Computed values

Nb2PtRh(1 1 2) surface [I4/mmm], outermost layer Nb2PtRh, subsurface Nb2PtRh by r²SCAN -> average surface stress (f_xx + f_yy)/2 (positive in tension) 2.4 N/m
Hf0.975Si0.025O2 [P21/c], random alloy by HSE -> calculated electronic band gap 5.68 eV
IrO4Y(1 0 0) surface [P2_1/c], outermost layer O, subsurface Y, O and IrO, from the bulk band edges by r²SCAN -> E_vac − E_CBM 4.41 eV
BaPt3(10-11) surface [R-3m], outermost layer half a layer of Pt, subsurface Pt and Ba by r²SCAN -> shift of the outer Pt atoms toward the vacuum, relative to the slab midplane -0.12 angstrom
In2O5Ra2 [Ima2], H_{i} center, at the allowed chemical potentials that minimize its formation energy by r²SCAN with HSE06 band edges -> charge-state +1 formation energy (E_F at the VB maximum) -1.11 eV, charge-state 0 formation energy (E_F at the VB maximum) 0.76 eV, charge-state -1 formation energy (E_F at the VB maximum) 2.93 eV
Cu2HgSnTe4 [I-42m], Cu_{Sn} center, at the allowed chemical potentials that minimize its formation energy by r²SCAN+rVV10 with HSE06 band edges (remark: further charges may be stable) -> defect formation energy with E_F halfway between the VBM and CBM 1.25 eV
C5CrTi4(0001) surface [R-3m], outermost layer half a layer of Cr, subsurface C by r²SCAN -> Cr magnetic moment (topmost sites, within atomic spheres) 1.42 Bohr magnetons
GeO4Si [P3_121] by r²SCAN -> shortest Si–O bond length 1.62 angstrom, shortest Ge–O bond length 1.73 angstrom
AlAuBa2 [R3m] by r²SCAN+rVV10 -> shortest Au–Al bond length 2.65 angstrom, shortest Ba–Al bond length 3.45 angstrom, shortest Ba–Au bond length 3.46 angstrom
InxGa1−xAs (x = 0.756) [F-43m], random mixed crystal by r²SCAN+rVV10 -> formation energy from the elements -0.37 eV/atom
CuAl(Te1−xSx)2 (x = 0.625) [I-42d], random mixed crystal by r²SCAN+rVV10 -> mean Cu–Te NN distance 2.55 angstrom, mean Cu–S NN distance 2.33 angstrom, mean Al–Te NN distance 2.58 angstrom, mean Al–S NN distance 2.29 angstrom
NaO4PZn [P2_1/c] by r²SCAN with HSE06 band edges (remark: only lower bounds) -> p-type doping limit above the VBM 1.68 eV, n-type Fermi-level limit below the conduction band edge 1.04 eV
monoclinic HfO2 [P21/c], Sn on Hf's site by HSE -> spin magnetic moment in the +1 charge state 1 Bohr magnetons, spin magnetic moment in the 0 charge state 0 Bohr magnetons, spin magnetic moment in the -2 charge state 0 Bohr magnetons
BeCl6SbTl [P3] by r²SCAN+rVV10 -> E_exf 25.4 meV Å⁻², exfoliation energy 114 meV per atom, interlayer binding energy without relaxation of the isolated layer 53.4 meV Å⁻², vacuum level difference between the two sides of the monolayer 2.14 eV
BO3PSr3 [P6_3/mmc] by r²SCAN -> E_hull 0.0 meV per atom, E_coh per atom 5.51 eV/atom, mass density 3.83 g/cc
Ba2In5P5(0 0 1) surface [Pnma], outermost layer InP, subsurface In and P and, on the other side, outermost layer Ba2InP, subsurface InP, In and P by r²SCAN+rVV10 -> mean surface energy γ 0.78 J/m², offset of the empty surface band minimum below the bulk CBM 0.16 eV, mean surface stress (f_xx + f_yy)/2 (tension positive) 0.5 N/m